According to DFT-PBE, PbTiTe₃ (R3m) has a theoretical bandgap energy of 0.00 eV.